Simulation summary

Calculations on the (100) surface of WMo2Co2 (I4mm) (10.8 Å film) with r²SCAN+rVV10 yield a D(E) averaged from about 0.2 eV below to about 0.2 eV above EF of 0.746 states/eV per atom, a spin polarization around the Fermi energy of -21.92 % and a maximum atom-resolved spin moment of 1.805 μ_B.
Calculations on the (010) face of TiIr (Cmcm, orthorhombic) (8.2 Å thin film) with r²SCAN+SOC (remark: doubtful: it includes the strain energy of another functional's geometry) yield a surface energy of 2.5 J/m^2.
Calculations on the (110) surface of Cu2CdSiS2Se2 (Fmm2) (11.1 Å film) with BEEF-vdW yield a computed Eg^dir of 0.703 eV.
Calculations on ScPt2Zn (P63/mmc, hexagonal) with PET-OMAD-S (machine-learned potential) yield a G_VRH of 43.75 GPa, an E_Hill of 119.6 GPa, a C11 of 216.1 GPa, a C12 of 119.5 GPa, a C13 of 110.7 GPa and a C33 of 229.0 GPa.
With PBEsol, we obtain for the point defect Zn(Ti) in Ti2C (I41/amd, tetragonal) (1 of 16 replaced) a substitution energy of 2.5 eV.
Calculations on Zn3SiGe2P6 (C2) with optB86b-vdW (remark: doubtful: it includes the strain energy of another functional's geometry) yield an E_f of -0.2 eV/atom.
With r2SCAN, we obtain for CaPd2Ga3 (P6/mmm, hexagonal) a lattice parameter a of 5.385 Å and a lattice parameter c of 4.222 Å.
Calculations on Ti3Ni3GeSi2 (P-62m) with PBEsol (remark: without LO-TO splitting) yield an ω_max(Γ) of 425 cm-1.